{"compound": "2H-MoTe₂", "space_group": "No. 194", "system": "point defect Bi_Mo", "method": "r2SCAN+rVV10", "closest bismuth–tellurium distance, charge state -2 [Å]": 2.93, "bismuth displacement from the lattice site in the -2 charge state [Å]": 0.34}